Mo2 S1 Se2 Te1 [P3m1], ε_biax = +1% in the (0001) plane; evGW@r²SCAN; computed smallest valence-to-conduction band gap at the same k-point: 1.051 eV
Cu4Hg2SiGeS4Se4 [P1]; r2SCAN meta-GGA; computed smallest valence-to-conduction band gap at the same k-point: 0.244 eV